Computed values

HfZrO4 [Pc], La on Zr's site next to N on O's site, polar orthorhombic phase, Hf and Zr in alternate (001) planes, charge +2, at a 3-fold site of O, C1 symmetry, local vibrational mode: the only one by r2SCAN (remark: its lab check passed, but had no case like this) -> Δω_harm (¹⁴N → ¹⁵N at the defect N) -20.4 cm^-1
indium gallium oxide (amorphous, 1 In per 2 Ga), 24 In atoms, pristine, quenched model 3 by HSE06 on r²SCAN geometries (remark: such values missed their lab check, which had only other elements; a learned potential made the glass) -> ¹¹⁵In C_Q magnitude averaged over all sites 236 MHz, average absolute ¹¹⁵In NQCC (C_Q) across the 9 sites bonded to 5 O atoms 236 MHz, average absolute ¹¹⁵In NQCC (C_Q) across the 14 sites bonded to 6 O atoms 245 MHz
diffusion of the interstitial C along the Σ11 (113)[1-10] symmetric tilt grain boundary in fluorite CoSi2 by RPBE (remark: not checked against measurements; the defect's lowest form includes an antisite, and might come apart; some host atoms leave their sites in the lowest form) -> lowest-direction migration energy relative to bulk -0.19 eV, migration barrier in the easiest direction minus the bulk's, plus the segregation energy -1.11 eV
vacant O site near the boundary between Al2SiO5 and GaN(0001), in a-Al2SiO5, 0.8 Å from interface 1 with the Ga face (0001) of GaN, bonded to 2 Al and 1 Ga by HSE06 (remark: one site in one model) -> net spin polarization N↑ − N↓ in charge state 0 0.00 μ_B, shortest distance between neighboring atoms across the vacancy, Ga-Al, charge state 0 2.73 angstrom
isolated Ni adatom on Ir(100) by transition-state theory on r²SCAN+rVV10 (remark: this method missed its lab check on barriers; functionals disagree on its spin) -> adatom hop rate per path along the easy diffusion direction at 25 °C 0.00070 s⁻¹, adatom hop rate per path along the easy diffusion direction at 100 °C 1.0 s⁻¹, adatom hop rate per path along the easy diffusion direction at 250 °C 4100 s⁻¹, adatom hop rate per path along the easy diffusion direction at 400 °C 410000 s⁻¹
Ge(111), with one H on each top Ge atom, etch step (*Ge)Si(OH)3 + H(g) → *Ge• + SiH(OH)3(g) (H• breaking the last Si-Ge back bond, from the Si side), 1.25 nm² cell by r²SCAN+rVV10 -> reaction ZPE change, ΔZPE_rxn (separated products minus separated reactants) 0.20 eV
reaction HI* → H* + I* on Rh(111) precovered with 2.5 Me-amd per nm², 1.57 nm² cell, Me-amd: N,N'-dimethylacetamidinate by RPBE//rev-vdW-DF2 (remark: not checked against measurements) -> ΔE of reaction with adsorbates at infinite separation -2.02 eV
the aqueous cleavage of the Si-N bond of SiF3-NHBH2 (a cluster model of SiBN) by HF2⁻, 3 further explicit waters, etchant at 1 mol/L, associative path by PBE0-D3(BJ)/SMD//B3LYP-D4 (remark: this method missed its lab check; ωB97M-V's Si-N barriers are far below those from measured etch rates) -> maximum Gibbs energy rise from the reactants or any minimum to a later transition state at 25 °C 50.9 kJ mol⁻¹, lg(k/s⁻¹) per bond from Eyring theory at 25 °C and c(etchant) = 1 mol/L 3.9
reaction HfHCpN* → HfCpN* + H* on Hf/N-terminated HfN(100) by r²SCAN+rVV10//rev-vdW-DF2 (remark: the same calculation in rev-vdW-DF2 missed its lab check) -> forward barrier Ea,fwd, referenced to the adsorbed reactant 1.24 eV
zinc-blende GaAs, defect pair of a hydrogen interstitial and an arsenic-site vacancy, total spin moment of 1 μB in the -1 charge state and 0 μB in the -2 charge state by r2SCAN (remark: one charge is never the lowest (negative U); the same atoms are lower as another defect; one vibration describes it poorly; from an extrapolated curve; such values missed their lab check) -> Huang–Rhys factor in charge state -1, starting from the geometry of charge state -2 38
isolated Ti adatom on Os(0001) by r²SCAN+rVV10 -> nearest Os neighbor distance in the transition-state geometry of the most favorable hop 2.37 angstrom, vertical distance above the clean surface's outermost atom at the saddle of the minimum-barrier hop 1.89 angstrom, Bader charge at the saddle point of the lowest-barrier hop 1.21 e, adatom local spin magnetic moment, magnitude, by Hirshfeld analysis at the saddle of the minimum-barrier hop 0.00 μ_B
beta-Ga2O3 [C2/m], defect pair of oxygen-site nitrogen and gallium-site hafnium, lowest-energy structure taken separately for each charge by HSE06 (remark: the pair may not be bound; not checked against measurements) -> algebraically smallest eigenvalue of Pij, the elastic dipole tensor, in the +2 charge state with EF at the valence-band edge (positive if the crystal expands) -0.2 eV, intermediate principal component of the defect elastic dipole in charge state +2, Fermi energy at the valence-band maximum, positive for a defect that expands the host 15.9 eV, largest principal value of the elastic dipole tensor in charge state +2 with the Fermi level at the VBM (positive for lattice expansion) 17.8 eV
polar orthorhombic (Pca21) HfO2 with Sc on 3.12% of the cation sites and P on 3.12% of the cation sites, stress-free, one quasi-random Hf30ScPO64 cell by HSE06 (remark: not checked against measurements) -> ε∞ (mean) 4.35
β-Si3N4(0001) with a mixed termination of 6.0 OH nm⁻² and 6.0 NH nm⁻², etch step (*N)2SiF2 + HF(g) + H2O(g) → (*N)SiF3 + *NH + H2O(g) (HF breaking the Si-N back bond, with H2O as the proton's relay; once the site has reacted with 1 HF; the site also has a dative bond to *NH2), 1.50 nm² surface cell by HSE06-D3(BJ)//r²SCAN+rVV10 (remark: not checked against measurements; a better way to the gas may need less; the surface is metastable, as it has a lower form) -> energy required to desorb the volatile reaction product 0.46 eV
tetragonal Ta [P42/mnm], substitutional nickel dopant, most stable of the symmetry-inequivalent sites by r2SCAN -> QTAIM atomic charge q(Ni) -1.11 e, magnetic moment on the Ni atom 0 μ_B, Ω_rel -9.1 Å3, d_min(Ni-Ta) 2.60 angstrom
tetragonal IrO2 [P42/mnm], Fe impurity, chemical-potential range limited by precipitation of the pure elements or by vacancies forming spontaneously, without other compounds as competing phases by RPBE on r²SCAN geometries (remark: not checked against measurements) -> equilibrium interstitial diffusion activation energy Q in the Ir-rich limit, measured from its lowest-energy site 3.87 eV, equilibrium interstitial diffusion activation energy Q in the O-rich limit, measured from its lowest-energy site 5.70 eV